| formula | system | functional | remark | new H-Ge bond length in the product [Å] |
|---|---|---|---|---|
| Ge(110):Cl | reaction SiH2Cl2(g) + Cl* → H* + SiHCl3(g) (exchange with a surface group; the two bonds swap partners) at a surface Ge atom, lateral cell area of 1.36 nm² | r²SCAN+rVV10 | includes the strain of a crowded layer | 1.52 |